Simulation summary

Q: What does PBEsol ΔSCF on HSE06 geometries give for an O atom (bonded to 2 Si at 1.63 to 1.64 Å with an angle of 136°; 2.5 Å from the defect's centre; 0.6 Å into the amorphous SiO2 from the Si/SiO2 interface at the channel's upper face) at interstitial H (charge +1; 1.3 Å into the amorphous SiO2 from the Si/SiO2 interface at the channel's upper face) in a stack of HfO2/SiO2 on Si(001) (remark: atoms' shifts narrowly missed their lab check; one small model of the interface)?
A: The O 1s chemical shift due to final-state effects, relative to the same atom in the defect-free system is -0.24 eV.

Task: estimate the PBEsol ΔSCF on HSE06 geometries result for an O atom (bonded to 3 Al at 1.80 to 1.98 Å; 4.7 Å from the defect's centre; 1.2 Å into the amorphous Al2O3 from the interface) at an O vacancy (charge +2; 2.0 Å into the amorphous Al2O3 from the interface) in a stack of amorphous Al2O3 on amorphous InGaZnO4 (remark: atoms' shifts narrowly missed their lab check; one small model of the interface; includes a wider rearrangement of the stack).
Answer: O 1s chemical shift due to final-state effects, relative to the same atom in the defect-free system 0.13 eV

Q: What does r²SCAN ΔSCF give for Mg on Si's site next to a vacancy of O in α-quartz SiO2 (P3221) (charge 0, atom: O with 1 Si at 1.55 Å and 1 Mg at 1.82 Å, 1.8 Å from the defect) (remark: such values missed their lab check)?
A: The final-state relaxation contribution to the O 1s BE shift from the perfect-lattice value is -0.20 eV.

Task: estimate the PBEsol ΔSCF on HSE06 geometries result for an O atom (bonded to 2 Al at 1.77 to 1.79 Å and 2 In at 2.23 to 2.46 Å; 4.4 Å from the defect's centre; at the interface) at an O vacancy (charge +2; 1.2 Å into the amorphous Al2O3 from the interface) in a stack of amorphous Al2O3 film on bixbyite-phase In2O3(001) (remark: atoms' shifts narrowly missed their lab check; one small model of the interface).
Answer: O 1s chemical shift due to final-state effects, relative to the same atom in the defect-free system 0.22 eV

Task: estimate the r²SCAN ΔSCF on r²SCAN+rVV10 geometries result for a surface O atom (bonded to 2 H and Zn; donating an H bond to Cl, donating an H bond to O; 0.7 Å above the adsorbate-free surface's top heavy atom) beside reacted SiCl4 (split into Cl3Si (on O) and Cl (on Zn)) on (0001) face of wurtzite-structure ZnO after hydroxylation, carrying 5.6 OH bridges per nm² (surface concentration Γ = 0.92 nm⁻²) (remark: its lab check passed, but had no case like this; the slab has an unscreened polarization field; other products may be lower).
Answer: final-state contribution to the O 1s core-level shift relative to the substrate peak 1.84 eV

Task: estimate the PBEsol ΔSCF on HSE06 geometries result for an O atom (bonded to 3 Si at 1.80 to 1.86 Å; 4.7 Å from the defect's centre; 4.7 Å into the amorphous SiO2 from the interface) at an O vacancy (charge +2; 4.6 Å into the amorphous SiO2 from the interface) in a stack of amorphous SiO2 with an orthorhombic Hf0.5Zr0.5O2(100) overlayer (remark: atoms' shifts narrowly missed their lab check; one small model of the interface; the alloy is an ordered stand-in; atoms move off their sites).
Answer: O 1s chemical shift due to final-state effects, relative to the same atom in the defect-free system -0.46 eV

Task: estimate the PBEsol ΔSCF on HSE06 geometries result for an O atom (bonded to 2 Si at 1.62 to 1.64 Å with an angle of 132°; 4.3 Å from the defect's centre; 5.4 Å into the amorphous SiO2 from the interface) at an O vacancy (charge +2; 4.0 Å into the amorphous SiO2 from the interface) in a stack of SiO2/4H-SiC(11-20) (remark: atoms' shifts narrowly missed their lab check; one small model of the interface).
Answer: final-state contribution to the O 1s core-level shift relative to the mean line inside defect-free amorphous SiO2 -0.10 eV